Simulation summary

Within r2SCAN+D3(BJ)-ATM+SOC, orthorhombic Hf2TiMoN2(010) in Amm2, no. 38 (3.7 Å film) is found to have a work function of 3.78 eV.
orthorhombic Fe3B4(010) in Immm, no. 71 (5.9 Å film) was studied in r2SCAN, where its work function equals 5.26 eV.
A (110) film of Ca2YZn3 (about 8 Å thick, with Sr for the outermost Ca) was studied in PBEsol, where its mean distance to the nearest neighbour equals 3.011 Å, its height between the outermost atoms equals 5.832 Å and its distance from a replaced site to the nearest atom of the rest of the film equals 3.209 Å.
A 2D sheet of monoclinic TaPt2S2Se4 in Cm, no. 8 (2 layers) was studied in r2SCAN+D3(BJ), where its mean distance to the nearest neighbour equals 2.454 Å, its height between the outermost atoms equals 9.055 Å and its mean spacing of the layers equals 5.685 Å.
A (001)-oriented film of Pd2Te (about 12 Å thick, with Pt for the outermost Pd) was studied in SCAN+rVV10, where its work function equals 5.06 eV.
Within r2SCANh, tetragonal Rb3PtH5 in P4/mbm, no. 127 is found to have a theoretical widest gap near the Fermi level of 3.678 eV and a theoretical gap between filled and empty levels of 3.678 eV.
Within r2SCAN, a neutral Al vacancy (site 3 of 3) in NbNi4Al5 in P4/mmm (40-atom cell) is found to have a mean outward shift of the defect site's first shell of neighbours of -0.035 Å and a largest shift of a host atom of 0.059 Å.
Within r2SCAN, rhombohedral Co3ZnC in R-3m, no. 166 is found to have a density of states within about 0.4 eV of the Fermi level of 0.726 states/eV per atom, a spin polarisation near the Fermi level of -60.07 % and a largest spin moment on one atom of 1.521 μB.